BaPb$_{2}$V$_{6}$O$_{18}$ (C2) (+4.5% shear strain between [001] and [010]) was studied in HSE, where its mean NN distance equals 1.766 angstrom, its smallest first-neighbour distance of oxygen equals 1.619 angstrom and its longest center-to-vertex distance in the O coordination polyhedron equals 1.809 angstrom.
Ca$_{2}$Rh$_{3}$Co (R$\bar{3}$m) was studied in r²SCAN, where its formation energy equals -0.34 eV atom⁻¹.
Within PET-OMat-S (machine-learned potential), La3CuAl3Si2 (P-62m) is found to have a bulk modulus B$_{0}$ of 72 GPa.
TiPd$_{2}$ (I4/mmm) (-3% uniaxial strain along [001]) was studied in r²SCAN, where its lowest zone-center optical phonon frequency (negative if imaginary) equals 143.2 cm^-1.
Lu$_{3}$ScS$_{3}$O$_{4}$ (Amm2) was studied in GGA-PBEsol, where its bulk modulus B$_{0}$ equals 111 GPa.
Within SevenNet-0 (machine-learned potential), CuGePO (R3m) is found to have a polycrystalline shear modulus in the Voigt-Reuss-Hill approximation of 22.61 GPa, a Young's modulus (Voigt–Reuss–Hill average) of 61.66 GPa, an elastic tensor component C$_{11}$ of 102.7 GPa, an elastic tensor component C$_{12}$ of 56.39 GPa, an elastic tensor component C$_{13}$ of 57.37 GPa and an elastic tensor component C$_{33}$ of 136.8 GPa.
Ba2ZnSeO6 (Fm-3m) (+2.4% biaxial strain in the (001) plane) was studied in r²SCAN, where its cell volume per atom equals 12.9 Å³/atom.
GaAlAsSb (R3m) (-2% biaxial strain in the (0001) plane) was studied in r²SCAN, where its lattice parameter a equals 4.113 angstrom, its lattice constant c equals 20.75 angstrom, its ρ equals 4.807 g/cc, its mean NN distance equals 2.500 angstrom, its smallest first-neighbour distance of aluminum equals 2.456 angstrom and its longest center-to-vertex distance in the Al coordination polyhedron equals 2.587 angstrom.